DFT results

- PdBaF4 in I4/mcm, no. 140, element: F: an NMR calculation (GIPAW in PBEsol, calibrated on measured shifts) average ¹⁹F chemical shift -367 ppm
- PdBa2F6 in Cmce, no. 64: an NMR calculation (GIPAW in r2SCAN-L, calibrated on measured shifts) average ¹⁹F chemical shift -238 ppm